[rev-vdW-DF2] CN* → C* + N* on Al/Co-terminated CoAl(110): C-N bond length in the transition state (breaking bond) = 1.89 Å, magnitude of the imaginary frequency at the transition state in the rigid-slab approximation = 380 1/cm, total net Bader charge of the adsorbed species in the TS geometry = -2.60 e, ZPE difference between transition state and initial state = -0.05 eV
[rev-vdW-DF2] HCOOH(ads) → HCOO(ads) + H(ads) on Mo(110) at a Cl precoverage of 5.3 nm⁻², supercell area of 1.12 nm² (remark: this method missed its lab check on clean surfaces' barriers; the barrier may be too high, as the path starts above the reactants' lowest state; the layer rearranges into a higher form than its reference, and a lower one may exist; any barrier to entering the layer is left out): transition-state level on the energy profile, with the gas-phase reactant as zero = -0.45 eV
[r²SCAN with semicore states] amorphous 1:1:2 indium-gallium-zinc oxide, Zn atom (bonded to 4 O at 1.93 to 2.11 Å) (the higher in coupling of 2 such), quenched structure 4, no defects (remark: such values missed their lab check; a learned potential made the glass; the sign means little, as η is near 1): ⁶⁷Zn NQCC (C_Q) = -18.4 MHz
[r2SCAN meta-GGA] PtSi (space group Pnma, No. 62), free-standing wire, 0.57 nm across and running along [010],, 6-atom Pt3Si3 repeat unit (remark: magnetic here, unlike the bulk, perhaps spuriously): mean change in bond length after relaxation, relative to the as-cut structure = -2.1 %, greatest width of the nanowire between atomic centres = 4.0 Å
[transition-state theory on optB88-vdW//r²SCAN+rVV10] a-SiO2 (4.1 OH/nm²), reaction O-[C4H12NSi]* + RuCp2 → O-Ru(C5H5)* + [C4H12NSi]C5H5 (RuCp2 = bis(cyclopentadienyl)ruthenium) at a full inhibitor layer of bis(dimethylamino)dimethylsilane (bound by SiMe2(NMe2)2 + H* → SiC4H12N* + C2H7N; 2.1 per nm²), less one molecule per cell,, 10 Pa gas pressure, 1.45 nm² cell (remark: not checked against measurements; a higher saddle may lie on the way; from a constrained structure, not a true saddle; one patch of a glass that a learned potential made; the reference layer relaxed to a lower form; the slab has a lower form; with estimated vibrations): decadic logarithm of the rate coefficient in s⁻¹ for reaction out of the adsorbed state at 250 °C = -23.0
[DFT (PBEsol)] Σ3(55-7)/(-1-13)[1-10] asymmetric tilt GB in diamond cubic C (remark: from thin grains and few k-points, so it can be tenths of an eV off; a lower structure may exist; may depend on the cell's size): position of the highest occupied level relative to the bulk valence band edge = -0.29 eV, lowest unoccupied level with respect to the bulk conduction band bottom = -0.17 eV
[r2SCAN meta-GGA] amorphous 1:4:1 indium-gallium-zinc oxide, Ga atom (bonded to 5 O; 3.62 Å from the defect) at an O vacancy (charge +2; the missing O was bonded to 2 In and 1 Ga; nearest metals Ga at 2.2 Å, In at 2.5 Å, In at 2.6 Å, Ga at 3.1 Å and In at 3.4 Å) (remark: such values missed their lab check; a learned potential made the glass): ⁷¹Ga quadrupole coupling constant (C_Q) = 22.2 MHz, EFG tensor asymmetry = 0.30
[r²SCAN+rVV10] bare NiSi(010), in the setting Pnma, whose b is the shortest axis, Cl atom (bonded to Si of the surface; one of 2 alike) of reacted TaCl5 (split into Cl3Ta (on Ni and Si) and 2 × Cl (on Si)), coverage 0.89 per nm² (remark: the thin slab distorts; the surface is metastable, as it has a lower form; other products may be lower): Cl–Si bond length to the surface = 2.09 Å, z − z(top heavy atom of the adsorbate-free surface) = 2.0 Å